{"compound": "methylated amorphous SiO2 (a model of SiOCH), with 2.8 Si-CH3 and 1.4 OH per nm²", "system": "reaction O-H* + Hf(NMe2)4 → O-Hf(NMe2)3* + HNMe2 (Hf(NMe2)4 = tetrakis(dimethylamido)hafnium) at a full inhibitor layer of bis(dimethylamino)dimethylsilane (bound by SiMe2(NMe2)2 + H* → SiC4H12N* + C2H7N; 0.7 per nm²), 1.45 nm² cell", "method": "HSE06-D3(BJ)//r2SCAN+rVV10", "remark": "not checked against measurements; one patch of a glass that a learned potential made; the slab may have a lower form; the top may be a constrained point on the way into the layer", "transition-state level, with the zero of energy at the separated reactants [eV]": -0.40}